MACE-MPA-0 (machine-learned potential) run on ordered Mg0.5Zn0.5Te0.5Se0.5 (R3m) finished: mean atomic volume = 29.0 Å³ per atom